Simulation summary

When the reaction [C2H5O]* + HfCl4 → Cl* + [C2H5O]HfCl3 at a full inhibitor layer of ethanol (bound by EtOH + OH* → C2H5O* + H2O; 5.9 per nm²) on amorphous HfO2 with 6.7 OH/nm² (1.19 nm² surface unit cell, gas-phase pressure of 10 Pa) is calculated with transition-state theory on ωB97M-V//r2SCAN+rVV10 (remark: not checked against measurements; in the adsorbed product the ligand only bridges to the surface; one patch of a glass that a learned potential made; with estimated vibrations), the Arrhenius activation energy of the gaseous product's desorption step, 250 °C is 1.19 eV and the base-10 logarithm of the product desorption rate constant in s⁻¹ at 250 °C is 8.5.
When the gas-phase dissociative ionization e⁻ + RhCp(CO)(CNMe) → Rh(CO)(CNMe)⁺ + Cp + 2 e⁻ (CNMe: methyl isocyanide) is calculated with ωB97M-V//ωB97X-D3(BJ) (remark: not checked against measurements; a ground state's spin is unsure), the thermochemical reaction threshold ΔE(0 K) is 10.22 eV.
When the product complex of the gas-phase ligand exchange Pt(CH3)2(cod) + AlH3 → PtH(CH3)(cod) + AlH2(CH3) (singlet; cod: 1,5-cyclooctadiene) is calculated with ωB97M-V//ωB97X-D3(BJ) (remark: not checked against measurements), the enthalpy at 298 K with respect to the infinitely separated reactants is -140.6 kJ mol⁻¹.
We ran ωB97M-V//ωB97X-D3(BJ) on the reaction SnClBr2(g) + e⁻ → SnBr2⁺(g) + Cl⁻(g) + e⁻ (remark: not checked against measurements) and found that its thermochemical reaction threshold ΔE(0 K) is 7.85 eV.
When tetragonal (P42/nmc) Hf0.5Zr0.5O2 with In on 12.5% of the cation sites and Nb on 12.5% of the cation sites (stress-free, one quasi-random Hf12Zr12In4Nb4O64 cell) is calculated with HSE06 on r2SCAN+rVV10 geometries (remark: not checked against measurements), the calculated band gap E_g (counting any defect levels) is 4.79 eV.
When hexafluoroacetylacetone (enol) adsorbed on hydroxylated wurtzite ZnO(10-10), with 3.0 terminal OH, 3.0 bridging OH and 3.0 H2O per nm² (coverage 0.75 per nm², reacted: split into C5HO2F6 (on Zn) and H (on O), 1 O-H bond opened) is calculated with RPBE-D3//r2SCAN+rVV10 (remark: not checked against measurements; other products may be lower), the reactive adsorption energy relative to the gas-phase molecule (negative = exothermic) is -0.86 eV.
We ran r2SCAN ΔSCF on r2SCAN+rVV10 geometries on a Hf atom (in Cl3GeH2HfO3; bonded to O and 3 Cl, and to O of the surface) of the adsorbed product of the step Ge-O-H* + HfCl4 → Ge-O-HfCl3* + HCl (earlier: GeCl4 binds at O-H and loses Cl as HCl, then H2O replaces the grafted group's Cl with OH, releasing HCl (three times)) on hydroxylated α-cristobalite SiO2(101) (single silanols, 4.9 OH/nm²) (adsorbed at an areal density of 0.61/nm²) (remark: its lab check passed, but had no case like this; its calibration, in a metal, may not carry over; the product may have lower forms; less sure for a transition metal in a compound) and found that its Hf 4f7/2 binding energy (referenced to the vacuum level of the adsorbate-free surface, calibrated to one measured line) is 23.11 eV.
When one He atom in amorphous TiO2 is calculated with transition-state theory on rev-vdW-DF2 on r2SCAN+rVV10 geometries (remark: not checked against measurements; a learned potential made the glass; uncertain by an order of magnitude or more; a real film may be far more permeable; in some cells what the saddle joins is unconfirmed, or the barrier is only a lower bound for its path), the median log10 gas permeability over 5 cells (mol·m⁻¹·s⁻¹·Pa⁻¹, dilute limit, 25 °C) is -36.6, the median log10 gas permeability over 5 cells (mol·m⁻¹·s⁻¹·Pa⁻¹, dilute limit, 200 °C) is -28.0 and the median log10 gas permeability over 5 cells (mol·m⁻¹·s⁻¹·Pa⁻¹, dilute limit, 400 °C) is -23.6.
When an O atom (bonded to 1 In and 2 Ga; 3.26 Å from the defect) at interstitial H (charge +1; as a hydroxyl; nearest metals Ga at 2.5 Å, Ga at 2.6 Å, In at 2.7 Å, Ga at 2.7 Å and In at 2.9 Å) in In-Ga-O in the amorphous phase (In:Ga at. ratio 1:2) is calculated with r2SCAN meta-GGA (remark: such values missed their lab check; a learned potential made the glass; includes a lasting rearrangement of the glass), the ¹⁷O C_Q is 3.09 MHz and the electric field gradient asymmetry parameter is 0.21.
When the dissociation step *CH3CH(C)NCHCNC → *CH3CH(C)NCHC + *CN on the (111) facet of Ni is calculated with harmonic transition-state theory on rev-vdW-DF2 (remark: this method missed its lab check on barriers), the lg(k_fwd/s⁻¹) at 200 °C is 6.8, the lg(k_fwd/s⁻¹) at 300 °C is 8.0, the lg(k_fwd/s⁻¹) at 400 °C is 8.8 and the log10(k_rev/s⁻¹) at 300 °C, per site at unit coverages is 4.8.
When an O atom (bonded to 2 In and 1 Zn at 1.94 to 2.08 Å) in a-InGaZnO4 at a low density of 4.75 g/cm³ (defect-free quenched configuration #8) is calculated with HSE06 on r2SCAN geometries (remark: such values missed their lab check; a learned potential made the glass), the ¹⁷O C_Q is 5.14 MHz.
When the reaction Mo(NH2)I3* → MoI3* + NH2* on Mo/N-terminated β-Mo2N(001) is calculated with harmonic transition-state theory on optB88-vdW//rev-vdW-DF2 (remark: the same calculation in rev-vdW-DF2 missed its lab check on barriers; the program warned about an electronic state; close to its periodic image, so may depend on the cell's size; further bonds break past the saddle), the lg(k_fwd/s⁻¹) at 200 °C is 1.2, the lg(k_fwd/s⁻¹) at 300 °C is 3.3 and the lg(k_fwd/s⁻¹) at 400 °C is 4.8.
We ran transition-state theory on r2SCAN+rVV10 on the reaction AlEt3 → C6H14Al* + H* (by C-H scission; AlEt3 = triethylaluminium) on bare W(110) surface (1.13 nm² surface unit cell, gas-phase pressure of 10 Pa) (remark: this method missed its lab check on sticking probabilities; a lower path may exist; a lower, reacted state exists; with estimated vibrations) and found that its log10 of the site-normalised net rate (s⁻¹) at 150 °C, parallel reactions not considered is 4.4, its log10 of the site-normalised net rate (s⁻¹) at 250 °C, parallel reactions not considered is 4.3, its log10 of the site-normalised net rate (s⁻¹) at 350 °C, parallel reactions not considered is 4.3 and its log10 of the site-normalised net rate (s⁻¹) at 450 °C, parallel reactions not considered is 4.3.
When rock salt Zn0.67Mg0.33O with uncompensated vacancies on 2.08% of the O sites (cell and ions relaxed to zero stress, single Zn32Mg16O47 SQS cell) is calculated with r2SCAN+rVV10, the mean Bader charge on Zn atoms is 1.28 e, the mean Bader charge on Mg atoms is 1.75 e and the mean Bader charge on O atoms is -1.47 e.
When GaAs (F-43m) with Ge on 6.25% of the As sites (1.4×10²¹ cm⁻³) (periodic array of neutral dopants, at the undoped r2SCAN lattice, no spin-orbit coupling) is calculated with r2SCAN meta-GGA (remark: not checked against measurements), the E_c(L) − E_CBM in the undoped host is 0.411 eV and the L-valley energy relative to the conduction band edge (doped minus undoped) is -0.041 eV.
We ran r2SCAN + T-matrix and Boltzmann transport on a Se_Ge center in diamond-cubic Ge [Fd-3m, no. 227] (charge state 0, 1×10²⁰ defects per cm³) (remark: this method missed its lab check; rough, as its electronic state depends on the k-points; sensitive to a small gap between the defect's levels) and found that its phonon thermal conductivity k_ph at 300 K for a Casimir length of 20 nm is 6.82 W/(m K), its phonon thermal conductivity k_ph at 300 K for a Casimir length of 100 nm is 12.6 W/(m K) and its phonon thermal conductivity k_ph at 300 K for a Casimir length of 1000 nm is 20.2 W/(m K).